DFT results

We ran the Bethe-Salpeter equation (on r2SCAN's bands) on orthorhombic CaHfO3 [Pnma] and found that its BSE binding energy of the lowest singlet exciton is 0.582 eV, its energy of the lowest singlet exciton relative to the lowest triplet is 53.1 meV, its oscillator strength f of the lowest-energy bright exciton, maximized over light polarization is 4.2 per nm³, its total oscillator strength of the first bright excitonic transition is 1.39 per nm³, its offset above S1 of the lowest singlet exciton that is not optically dark is 0.000 meV and its energy offset ΔE of the lowest optically bright exciton from the lowest singlet state is 0.000 meV.